DFT (r2SCAN) predicts that Rh2FeZr (space group Fm-3m, no. 225) has a largest atomic moment of 3.40 μB, a magnetisation of 0.76 T, a size of the spin polarisation at Fermi level of 65 % and a lead of parallel spins over the best other order of 18.1 meV per magnetic atom.